First-principles data

When a self-supporting film (orientation (0001), thickness 0.77 nm) of intermetallic Al3Ir in P6_3/mmc (6-atomic-layer slab, Al-terminated on both sides, unrelaxed spacing of 1.32 Å to the subsurface Al/Ir layer, T = 300 K, transport along [1-100]) is calculated with PBEsol + non-self-consistent spin-orbit coupling on rescaled r2SCAN geometries (remark: not checked against measurements; run without spin, though it may be magnetic), the ballistic conductance per unit width at E − E_F = -0.2 eV is 3.61 G₀/nm, the ballistic conductance per unit width at E − E_F = -0.1 eV is 4.50 G₀/nm, the ballistic conductance per unit width at E − E_F = +0.1 eV is 7.41 G₀/nm and the ballistic conductance per unit width at E − E_F = +0.2 eV is 6.81 G₀/nm. We ran r²SCAN on a self-supporting film (orientation (112), thickness 1.41 nm) of intermetallic Al3Hf in I4/mmm (Al3Ti-type (D0₂₂), 6 atomic layers, at 300 K, current direction [11-1]) (remark: not checked against measurements) and found that its ballistic conductance normalised to width is 6.44 G₀/nm, its ballistic conductance per unit cross-sectional area is 0.354 ×10¹⁵ S/m², its ballistic conductance per unit area relative to bulk is 0.730 and its conductivity ratio σ/σ_bulk assuming equal, constant relaxation times is 0.430. When a self-supporting film (orientation (110), thickness 0.42 nm) of purple plague (AuAl2) in Fm-3m (2-layer slab at 300 K, current in the [1-10] direction) is calculated with PBEsol on rescaled r2SCAN geometries (remark: not checked against measurements), the ballistic conductance normalised to width is 3.37 G₀/nm, the ballistic conductance per unit cross-sectional area is 0.615 ×10¹⁵ S/m², the ballistic conductance per unit area relative to bulk is 0.857 and the conductivity ratio σ/σ_bulk assuming equal, constant relaxation times is 0.682. We ran PBEsol + non-self-consistent spin-orbit coupling on rescaled r2SCAN geometries on a self-supporting film (orientation (0001), thickness 0.87 nm) of tantalum disilicide (TaSi2) in P6_222 (4-layer slab at 300 K, current in the [10-10] direction) (remark: not checked against measurements) and found that its ballistic conductance normalised to width is 5.88 G₀/nm, its ballistic conductance per unit cross-sectional area is 0.523 ×10¹⁵ S/m², its ballistic conductance per unit area relative to bulk is 1.46 and its conductivity ratio σ/σ_bulk assuming equal, constant relaxation times is 1.14. When a self-supporting film (orientation (110), thickness 0.36 nm) of intermetallic Al2Sc in Fd-3m (3 atomic layers, Al-terminated on both sides, T = 300 K, transport along [001]) is calculated with PBEsol on rescaled r2SCAN geometries (remark: not checked against measurements), the ballistic conductance normalised to width is 3.35 G₀/nm, the ballistic conductance per unit cross-sectional area is 0.732 ×10¹⁵ S/m², the ballistic conductance per unit area relative to bulk is 1.37, the conductivity ratio σ/σ_bulk assuming equal, constant relaxation times is 1.27 and the majority-spin fraction of the ballistic conductance is 50 %. When a self-supporting film (orientation (110), thickness 1.27 nm) of titanium aluminide (TiAl) in P4/mmm (indices referred to the 4-atom cell, 9 layers, both surfaces Al-terminated, 300 K, current along [1-10]) is calculated with r²SCAN (remark: not checked against measurements; a lower magnetic state may have been missed), the ballistic conductance normalised to width is 10.4 G₀/nm, the ballistic conductance per unit cross-sectional area is 0.634 ×10¹⁵ S/m², the ballistic conductance per unit area relative to bulk is 0.754 and the conductivity ratio σ/σ_bulk assuming equal, constant relaxation times is 0.641. We ran PBEsol on rescaled r2SCAN geometries on a free-standing 0.63 nm thick (110) film of TaC in Fm-3m (4 atomic layers, 300 K, current along [1-10]) (remark: not checked against measurements) and found that its ballistic conductance normalised to width is 6.21 G₀/nm, its ballistic conductance per unit cross-sectional area is 0.766 ×10¹⁵ S/m², its ballistic conductance per unit area relative to bulk is 0.708 and its conductivity ratio σ/σ_bulk assuming equal, constant relaxation times is 0.467. We ran PBEsol on rescaled r2SCAN geometries on a self-supporting film (orientation (110), thickness 0.62 nm) of cobalt monosilicide (CoSi) in P2_13 (12 atomic planes, Si termination top and bottom (cut 0.58 Å above the next Co/Si plane), top face with an ordered O layer of 3.7 nm⁻², 300 K, I ∥ [1-10]) (remark: not checked against measurements; functionals differ widely on its moments) and found that its ballistic conductance per unit width at E − E_F = -0.2 eV is 1.86 G₀/nm, its ballistic conductance per unit width at E − E_F = -0.1 eV is 2.15 G₀/nm, its ballistic conductance per unit width at E − E_F = +0.1 eV is 3.36 G₀/nm and its ballistic conductance per unit width at E − E_F = +0.2 eV is 3.71 G₀/nm. We ran PBEsol + non-self-consistent spin-orbit coupling on rescaled r2SCAN geometries on a self-supporting film (orientation (101), thickness 0.36 nm) of intermetallic Ru2Al3 in I4/mmm (6-layer slab, Al-terminated on both sides, outermost Al–Al interlayer spacing 0.58 Å before relaxation, transport along [1-1-1] at 300 K) (remark: not checked against measurements; partly reconstructed from the ideal cut) and found that its ballistic conductance normalised to width is 1.65 G₀/nm, its ballistic conductance per unit cross-sectional area is 0.354 ×10¹⁵ S/m², its ballistic conductance per unit area relative to bulk is 1.11 and its conductivity ratio σ/σ_bulk assuming equal, constant relaxation times is 0.780. We ran PBEsol on rescaled r2SCAN geometries on a self-supporting film (orientation (112), thickness 1.09 nm) of niobium phosphide (NbP) in I4_1md (10-atomic-layer slab with inequivalent surfaces, ordered H overlayer adsorbed on the Nb-terminated top at a coverage of 3.4 atoms nm⁻², current in the [1-10] direction at 300 K) (remark: not checked against measurements; functionals differ widely on its moments) and found that its ballistic conductance per unit width at E − E_F = -0.2 eV is 1.87 G₀/nm, its ballistic conductance per unit width at E − E_F = -0.1 eV is 2.46 G₀/nm, its ballistic conductance per unit width at E − E_F = +0.1 eV is 3.56 G₀/nm and its ballistic conductance per unit width at E − E_F = +0.2 eV is 3.87 G₀/nm. When a self-supporting film (orientation (0001), thickness 2.9 nm) of rhenium (Re) in P6_3/mmc (13-layer slab at 300 K, current in the [11-20] direction) is calculated with PBEsol + non-self-consistent spin-orbit coupling on rescaled r2SCAN geometries (remark: not checked against measurements; a lower magnetic state may have been missed), the ballistic conductance normalised to width is 37.5 G₀/nm, the ballistic conductance per unit cross-sectional area is 1.01 ×10¹⁵ S/m², the ballistic conductance per unit area relative to bulk is 1.03 and the conductivity ratio σ/σ_bulk assuming equal, constant relaxation times is 1.02. We ran r²SCAN on a self-supporting film (orientation (0001), thickness 0.71 nm) of tungsten carbide (WC) in P-6m2 (5 atomic layers, W-terminated on both sides, ordered F adlayer of 6.8 atoms/nm² on the top surface, T = 300 K, transport along [11-20]) (remark: not checked against measurements) and found that its ballistic conductance per unit width at E − E_F = -0.2 eV is 4.32 G₀/nm, its ballistic conductance per unit width at E − E_F = -0.1 eV is 4.37 G₀/nm, its ballistic conductance per unit width at E − E_F = +0.1 eV is 4.60 G₀/nm and its ballistic conductance per unit width at E − E_F = +0.2 eV is 3.70 G₀/nm. We ran RPBE on rescaled r2SCAN geometries on a self-supporting film (orientation (111), thickness 3.02 nm) of intermetallic ScAl in Pm-3m (31 atomic layers, Al-terminated on both sides, T = 300 K, transport along [1-21]) (remark: not checked against measurements) and found that its ballistic conductance per unit width at E − E_F = -0.2 eV is 10.2 G₀/nm, its ballistic conductance per unit width at E − E_F = -0.1 eV is 9.70 G₀/nm, its ballistic conductance per unit width at E − E_F = +0.1 eV is 10.8 G₀/nm and its ballistic conductance per unit width at E − E_F = +0.2 eV is 12.1 G₀/nm. When a free-standing 3.07 nm thick (111) film of Al3Sc in Pm-3m (13 atomic layers, with 3.5 O atoms/nm² adsorbed in an ordered layer on the top face, 300 K, current along [1-21]) is calculated with r²SCAN (remark: not checked against measurements), the ballistic conductance per unit width at E − E_F = -0.2 eV is 15.1 G₀/nm, the ballistic conductance per unit width at E − E_F = -0.1 eV is 14.5 G₀/nm, the ballistic conductance per unit width at E − E_F = +0.1 eV is 13.9 G₀/nm and the ballistic conductance per unit width at E − E_F = +0.2 eV is 13.8 G₀/nm. When a self-supporting film (orientation (110), thickness 0.44 nm) of intermetallic Os2Al3 in I4/mmm (2-layer slab at 300 K, current in the [1-10] direction) is calculated with PBEsol on rescaled r2SCAN geometries (remark: not checked against measurements), the ballistic conductance per unit width at E − E_F = -0.2 eV is 3.30 G₀/nm, the ballistic conductance per unit width at E − E_F = -0.1 eV is 3.12 G₀/nm, the ballistic conductance per unit width at E − E_F = +0.1 eV is 1.69 G₀/nm and the ballistic conductance per unit width at E − E_F = +0.2 eV is 1.99 G₀/nm. When a self-supporting film (orientation (10-10), thickness 0.76 nm) of titanium (Ti) in P6_3/mmc (6 atomic planes, top and bottom Ti-terminated and truncated 0.85 Å above the next plane, [0001] transport at 300 K) is calculated with RPBE on rescaled r2SCAN geometries (remark: not checked against measurements; a lower magnetic state may have been missed; the relaxation wasn't fully converged; functionals differ widely on its moments), the ballistic conductance normalised to width is 6.11 G₀/nm, the ballistic conductance per unit cross-sectional area is 0.614 ×10¹⁵ S/m², the ballistic conductance per unit area relative to bulk is 0.890, the conductivity ratio σ/σ_bulk assuming equal, constant relaxation times is 0.565 and the majority-spin fraction of the ballistic conductance is 69 %.